hybrid DFT (HSE06) run on ScHgRbF6 (space group P312), -2.4% uniaxial strain parallel to [11-20] finished: theoretical smallest direct gap = 5.416 eV
SevenNet-0 (machine-learned potential) run on Hf3C2N (space group P-3m1), +1.8% shear strain between [0001] and [1-100] (remark: without LO-TO splitting) finished: highest zone-center phonon frequency = 592 cm-1